Task: estimate the r2SCAN result for Ti2SiCrC4 (P3m1).
Answer: largest spin moment on one atom 2.256 μB

Q: What does HSE06 give for HfTaMoS6 (R3)?
A: The largest spin moment on one atom is 2.020 μB.